Calculated properties

Compound	System	Method	Remark	Isotropic hyperfine coupling constant of ¹⁷⁷Hf [MHz]	b(¹⁷⁷Hf) in A∥ = a + 2b [MHz]
baddeleyite-type hafnium oxide	N dopant on an O site next to a C dopant on an O site (NO–CO), charge +2, spin 1/2, on the O site with 3 Hf at a mean 2.08 Å and the O site with 3 Hf at a mean 2.08 Å, about C1 symmetry, nucleus: Hf with 6 O at 2.03 to 2.25 Å and 1 C at 2.38 Å, 2.38 Å from the atom with the most spin	PBEsol on HSE06 geometries	hardly checked against measurements for such a metal; the orbital term is left out, and may be large; the isotropic part lacks core polarization	41.7	4.88